Computed values

* low-density a-InGaZnO4 model with ρ = 5.53 g·cm⁻³, H that isn't a hydroxyl's at an O vacancy holding one H (charge 0; with one electron trapped on metals): HSE06 on r²SCAN geometries (remark: not checked against measurements; a learned potential made the glass; such forms are almost never the stable ones; some sites may ionize in a larger cell) isotropic ¹H hyperfine coupling (mean over the 3 sites where it's bonded to 1 In and 1 Zn) 83 MHz
* (110) generalized stacking fault at u = 0.5b (b = 1/2[1-11]) in a bcc W0.917Ti0.083 random solid solution, no solute redistribution: RPBE on r²SCAN geometries (remark: not checked against measurements) generalized stacking-fault energy γ_GSF 1735 mJ/m²